DFT results

YNi3Rh2 in P6/mmm by rSCAN (remark: doubtful) => volume per atom 14.7 A^3/atom
MgSiAs2 in Pna21, (010)-oriented surface, 12.6 Å film by HSE06@PBE => ionization potential (IP) 5.73 eV
TiZrO4 in C2/m, (001)-oriented surface, 19.4 Å film by DFT (PBEsol) => ionization potential (IP) 8.29 eV
Sc3Zn2InO8 in Cm by DFT (PBEsol) => cell length a 17.55 Å, lattice parameter b 3.368 Å, cell parameter along the c axis 5.874 Å